## Al1 Ir1 Ta1 [#74]
r2SCAN meta-GGA results
remark: without LO-TO splitting
highest Γ-point phonon frequency: 544 cm⁻¹

## Ca2 Mn1 N2 [#12]
DFT (PBEsol) results
minimum optical phonon frequency ω$_{min}$ at the Γ point (imaginary modes negative): 146.8 cm⁻¹

## Al1 In1 Sb2 [#123]
r2SCAN meta-GGA results
remark: doubtful: it relaxed to a cell whose proportions differ from the given one's by over 8%
enthalpy of formation: 0.20 eV per atom

## B2PN [I-42d]
DFT-LDA results
elastic stiffness coefficient c$_{13}$: 131.2 GPa
elastic stiffness coefficient c$_{33}$: 480.0 GPa
elastic stiffness coefficient c$_{44}$: 268.1 GPa
Voigt-Reuss-Hill Poisson ratio ν$_{VRH}$: 0.147
empirically estimated Vickers hardness: 35.22 GPa
polycrystalline P-wave velocity: 13.04 km s⁻¹

## Au1 In2 Pd1 [#164], +1.5% biaxial strain in the (0001) plane
HSE06 hybrid DFT results
mean atomic volume: 21.9 Å³ per atom

## Ag1 As1 Ca1 Sr1 [#216]
MACE-MPA-0 (machine-learned potential) results
Hill-averaged shear modulus G$_H$: 13.35 GPa
VRH-averaged elastic modulus E: 35.11 GPa
elastic stiffness coefficient c$_{11}$: 64.98 GPa
elastic stiffness coefficient c$_{12}$: 14.92 GPa
elastic stiffness coefficient c$_{44}$: 8.52 GPa
Voigt-Reuss-Hill Poisson ratio ν$_{VRH}$: 0.315

## In2BNP2 [Cm]
HSE06 hybrid DFT results
computed energy band gap: 0.47 eV

## As1 Au1 Sr2 [#160]
DFT-LDA results
minimum optical phonon frequency ω$_{min}$ at the Γ point (imaginary modes negative): 64.97 cm⁻¹